DFT results

| formula | system | theory | remark | surface excess stress parallel to the cell edge of length 5.27 Å (positive values indicate tension) [N/m] | in-plane surface stress normal to the 5.27 Å lattice vector (positive = tensile) [N/m] | magnitude of the surface shear stress along the 5.27 Å cell edge [N/m] |
|---|---|---|---|---|---|---|
| freestanding (110)-oriented monoclinic Hf<sub>0.5</sub>Zr<sub>0.5</sub>O<sub>2</sub> (P21/c) thin film with a thickness of 8 cation layers | Hf and Zr on alternating planes, each surface covered with 1 HCl per 38 Å² cell | r2SCAN+rVV10 | not checked against measurements | -1.15 | 0.62 | 0.07 |